Calculated properties

Task: estimate the PBEsol on r2SCAN+rVV10 geometries result for a wurtzite Al$_{0.67}$Sc$_{0.33}$N(0001) thin-film capacitor with its top and bottom Al(111) electrodes shorted together (8 cation planes thick, ordered alloy with zigzag chains of the rarer cation, fcc Al strained to fit the film, abrupt single-domain model, with 1 N removed and 1 O added for each outermost cation at its top interface, polarized away from the top interface) (remark: not checked against measurements; an electrode reconstructed in the reference capacitor; includes any change in the interface's reconstruction).
Answer: energy change from the stoichiometric interface (relative to N2 and O2 at 0 K, uncorrected) -2.28 eV per N replaced